Crystal & Space group & Case & Functional & Remark & Result \\
\hline
Ge$_{2}$Ga$_{2}$S$_{5}$ & P$\bar{3}$m1, No. 164 & - & rev-vdW-DF2 & - & electronic DOS in a window of about ±0.2 eV centered on the Fermi energy 0.111 states/eV per atom \\
GaS & - & nanosheet, in-plane uniaxial ε = +1.6%, ⊥ shortest lattice translation & DFT-PBE & - & total energy per atom referenced to zero strain 1.537 meV/atom; uniaxial stress as force per unit width (positive for tension) 1.214 N/m \\
GaInAsSb & Pmm2, No. 25 & - & DFT (LDA) & without LO-TO splitting & highest optical phonon frequency at Γ 231 cm⁻¹ \\
Al$_{2}$PAs & R3m, No. 160 & +1.5% equibiaxial strain in (11$\bar{2}$0) & DFT-PBEsol & - & atomic volume 22.1 Å³ per atom \\